{"compound": "amorphous InGaZnO₄", "system": "Zn atom (neighbours O at 2.00, 2.09, 2.09 and 2.17 Å; H at 1.71 Å; nearest metal In at 3.01 Å; 1.71 Å from the defect) at an O vacancy holding two H (charge 0; as two H on metals; the missing O was bonded to 2 Ga and 1 Zn; nearest metals Ga at 1.9 Å, Zn at 2.1 Å, Ga at 2.5 Å, Ga at 3.1 Å and Zn at 3.4 Å)", "method": "HSE06 ΔSCF on r2SCAN geometries", "remark": "not checked against measurements; a learned potential made the glass", "Zn 2p core-level shift (CLS) from the mean Zn binding energy in the pristine film [eV]": -0.04}
{"compound": "the first transition state in the aqueous cleavage of the Si-O bond of Si(CH=CH2)(OH)2-OSiH3 (a cluster model of a low-k film or a silane's monolayer) by water", "system": "3 further explicit waters, in pure water, associative path; at this point: Si-O forms and 2 H transfers", "method": "B3LYP-D4/C-PCM", "distance between the central Si and the leaving O [Å]": 1.794, "modulus of the imaginary frequency ωi [cm-1]": 695, "forming Si–O bond distance [Å]": 1.805, "angle between the forming bond and the leaving-group bond [°]": 176}
{"compound": "a-InGaO (In:Ga = 1:2)", "system": "In atom (neighbours O at 2.08, 2.09, 2.14, 2.17, 2.21 and 2.34 Å; nearest metal Ga at 2.85 Å; 5.03 Å from the defect) at an O vacancy (charge +1; the missing O was bonded to 1 In and 3 Ga; nearest metals Ga at 1.8 Å, Ga at 1.8 Å, Ga at 2.3 Å, In at 2.8 Å and Ga at 3.1 Å)", "method": "r2SCAN meta-GGA", "remark": "not checked against measurements; a learned potential made the glass; this method's Ga and In couplings were 30 to 70% too small in two measured radicals; the isotropic part lacks core polarization; this form is never the stable one in HSE06", "Fermi contact term for ¹¹⁵In [MHz]": 120, "¹¹⁵In hyperfine interaction along the principal axis of weakest coupling [MHz]": 118, "¹¹⁵In A-tensor principal value (middle by absolute value) [MHz]": 118, "¹¹⁵In hyperfine interaction along the principal axis of strongest coupling [MHz]": 124}
{"compound": "RuH₂* + H* -> RuH* + H₂* step on the Ru/Si-terminated CsCl-type RuSi(110) slab", "method": "harmonic transition-state theory on optB88-vdW//rev-vdW-DF2", "remark": "the same calculation in rev-vdW-DF2 missed its lab check on barriers; the path may rise further; only an estimate, as no saddle converged", "log10(kf/s⁻¹) at 200 °C, per site at unit coverages": 6.2, "log10(kf/s⁻¹) at 300 °C, per site at unit coverages": 7.3, "log10(kf/s⁻¹) at 400 °C, per site at unit coverages": 8.1, "log10 of the reverse rate constant in s⁻¹ at 300 °C, per site at unit coverages": 12.0}
{"compound": "one Zn atom on free-standing monolayer h-BN with a single B vacancy whose 3 rim atoms are replaced by O", "method": "HSE06+rVV10 on r2SCAN+rVV10 geometries", "remark": "not checked against measurements", "Eb for penetration through the sheet, from the landing site [eV]": 5.28}
{"compound": "Ti_Hf in a stack of (010)-oriented m-HfO₂ between (001)-oriented TiN electrodes with an O excess of 7.5 nm⁻²", "system": "2.9 Å off the electrode's outermost plane at interface 1, site: 7 O, 9.4×10¹³ per cm²", "method": "LAK", "remark": "one site in one model", "change in the electrode's Bader electron count caused by the defect": 0.00, "QTAIM atomic charge of Ti [e]": 2.37}
{"compound": "gaseous Rh(C2H4)(CO)", "system": "name: carbonyl(ethylene)rhodium", "method": "binary-encounter-Bethe (BEB) theory on Hartree-Fock orbitals with an ωB97M-V threshold", "remark": "not checked against measurements; Hartree-Fock's electronic state may differ from DFT's", "maximum total electron-impact ionization cross section [Å²]": 13.5, "electron energy at which the ionization cross section peaks [eV]": 80}
{"compound": "alpha-Al2O3", "space_group": "R-3c", "system": "Ag on Al's site, charge -2, Ag relaxed off the site, no free-carrier scattering, 1e20 defects/cm³, averaged over directions", "method": "HSE06 (partly with r2SCAN force constants) + T-matrix and Boltzmann transport", "remark": "the same calculation in r2SCAN missed its lab check on dopants that give free carriers; the defect's scattering is probably a little low; may not be converged in the phonon mesh", "lattice thermal conductivity (T = 300 K, boundary mean free path Λb = 20 nm) [W/mK]": 10.1, "lattice thermal conductivity (T = 300 K, boundary mean free path Λb = 100 nm) [W/mK]": 15.1, "lattice thermal conductivity (T = 300 K, boundary mean free path Λb = 1000 nm) [W/mK]": 20.6}
{"compound": "4H-SiC(0001) with all other sites capped by H", "system": "reaction H(g) + F* → HF(g) (abstraction by a radical) at a surface Si atom, next to an H-covered Si atom, in-plane cell area 0.98 nm²", "method": "HSE06-D3(BJ)//r2SCAN+rVV10 with a ωB97M-V cluster correction", "remark": "not checked against measurements", "E_ads of the unreacted molecule (negative = bound) [eV]": 0.00, "reaction energy after desorption of the gaseous product, relative to the separated reactants [eV]": 0.83, "E(adsorbed products) − E(separated reactants), before desorption [eV]": 0.72, "desorption energy of the gas-phase product [eV]": 0.10}
{"compound": "amorphous SiO₂ with 4.1 OH per 100 Å² of surface", "system": "reaction Mo(CO)6 → Mo(CO)5* + CO at a full inhibitor layer of trimethoxy(propyl)silane (bound by Si(nPr)(OMe)3 + H* → SiC5H13O2* + CH4O; 2.8 per nm²), less one molecule per cell,, lateral cell area 1.45 nm², under 10 Pa of gas", "method": "transition-state theory on HSE06-D3(BJ)//r2SCAN+rVV10", "remark": "not checked against measurements; one patch of a glass that a learned potential made; the slab has a lower form; with estimated vibrations", "log10 of the net rate per site in s⁻¹ at 150 °C, for this reaction in the absence of competing ones": -8.0, "log10 of the net rate per site in s⁻¹ at 250 °C, for this reaction in the absence of competing ones": -6.6, "log10 of the net rate per site in s⁻¹ at 350 °C, for this reaction in the absence of competing ones": -5.7}
{"compound": "Cd migration along the Σ5 (210)[001] symmetric tilt grain boundary in fcc Cu", "method": "r2SCAN meta-GGA", "remark": "this method missed its lab check; may depend on the cell's width", "Em(Cd_i) along [001], interstitial or interstitialcy [eV]": 1.29, "Em(Cd_i) along [12̄0], interstitial or interstitialcy [eV]": 1.29}
{"compound": "Si + Ge system (two neutral atoms in free space)", "system": "lowest state identified, atoms colliding head-on, vs. initial relative kinetic energy", "method": "scalar-relativistic r2SCAN", "remark": "not checked against measurements", "closest-approach distance at 1 eV [Å]": 1.672, "closest-approach distance at 3 eV [Å]": 1.587, "closest-approach distance at 10 eV [Å]": 1.415, "closest-approach distance at 30 eV [Å]": 1.187, "closest-approach distance at 100 eV [Å]": 0.909, "closest-approach distance at 300 eV [Å]": 0.693}
{"compound": "molecule of O₂ occupying an interstice of the amorphous In₂O₃ network", "system": "EF at CBM, vs. O₂(g), site bordering a void, molecular O₂ with S = 1 for q = 0, one O without metal bonds, the other with O–In bond length 2.54 Å", "method": "r2SCAN meta-GGA", "remark": "a learned potential made the glass; not checked against measurements, and a related check on crystals missed; without dispersion; one site in one model; in a larger cell the conduction band may take its electrons", "defect formation energy E^f[X^q] for q = -2 [eV]": 0.77}
{"compound": "nickel monoaluminide", "space_group": "Pm3̄m, no. 221", "system": "(111) biaxial tension, equal in-plane strains, zero out-of-plane normal stress", "method": "r2SCAN meta-GGA", "remark": "past the first instability in r2SCAN", "strain energy at 22% biaxial strain [meV per atom]": 810.6, "strain energy at 24% biaxial strain [meV per atom]": 913.5}
{"compound": "CoSi2", "system": "(553) surface, fluorite structure, unreconstructed, terrace ending in a whole Si-Co-Si layer, vicinal to (111), lowest-energy edge termination in PBEsol at midway chemical potentials, whose least coordinated atom is Co with 6 neighbours, stoichiometric", "method": "LDA on rescaled PBEsol geometries", "remark": "not checked against measurements", "specific surface energy [J/m^2]": 1.99}
{"compound": "OH-terminated m-HfO₂(1̄11) (terminal OH: 2.3 nm⁻², bridging OH: 2.3 nm⁻²)", "system": "surface Hf atom (bonded to 6 O, and to N of the adsorbate; 1.8 Å below the adsorbate-free surface's top heavy atom) beside the adsorbed product of the step O-Hf(C5H5)(NMe2)2* + H2O → O-Hf(C5H5)(NMe2)(OH)* + HNMe2 (earlier: HfCp(NMe2)3 binds at O-H and loses NMe2 as HNMe2), θ = 0.76 nm⁻²", "method": "PBEsol ΔSCF on r2SCAN+rVV10 geometries", "remark": "its lab check passed, but had no case like this; its calibration, in a metal, may not carry over; the product may have lower forms; less sure for a transition metal in a compound", "hafnium 4f7/2 ionisation energy referred to the adsorbate-free surface's vacuum level after calibration against a single measured line [eV]": 21.00}